formula	space group	system	method	distance between the Cu-Cu neighbours that the load stretches most (at 10% tensile strain) [Å]
copper	Fm-3m, no. 225	ordered alloy with In substituting for 1 of 16 Cu atoms, Cu15In, no net charge, symmetry Im-3m, stretched along [110], other stresses zero	r²SCAN	2.850